According to hybrid DFT (HSE06), an O vacancy with 2 N in place of 2 O beside it near the interface of amorphous Al2O3 on bixbyite In2O3(001) (0.1 Å into the amorphous Al2O3 from interface 1) (remark: one site in one model; a nearby site is lower; a lower state of another sort isn't counted; a lower structure may be missing; includes a wider rearrangement of the stack; not checked against measurements) has a passivation reaction energy (negative if exothermic) exchanging atoms with N2 molecules and O2 molecules (Fermi level at mid-gap of bixbyite In2O3) of 8.27 eV.